DFT results

Q: What does GGA-PBEsol give for the (010) surface of CuSnSbSe3 (P21/m) (6.0 Å film)?
A: The surface energy is 0.38 J/m².

Q: What does rVV10 give for a sheet of Mo2SeTe3 (Cm) (1 layer) (remark: doubtful)?
A: The electron affinity is 4.14 eV.

Q: What does LDA give for a neutral Al interstitial in ScAl2 (Cmmm) (72-atom cell)?
A: The density of states within about 0.4 eV of the Fermi level is 0.420 states/eV per atom.

Task: estimate the r²SCAN result for Pd3PtNi4Sn8 (I4mm).
Answer: formation energy -0.18 eV per atom

Task: estimate the HSE result for the (100) surface of Cs2OsO2Cl4 (I4/mmm) (14.4 Å film).
Answer: ionization energy 6.94 eV

Task: estimate the r²SCAN result for a Pt$_4$Cu$_3$Al$_3$(11$\bar{2}$0) slab (P3m1, #156) (t$_{film}$ = 4.2 Å).
Answer: work function 4.84 eV

Q: What does PBEsol+U give for KGdS$_2$ (R$\bar{3}$m, #166)?
A: The largest spin moment on one atom is 6.868 μB.

Task: estimate the r²SCAN result for a Ti$_4$VGe$_3$(101) slab (I4/mcm, #140) (t$_{film}$ = 11.1 Å).
Answer: calculated band gap 0.00 eV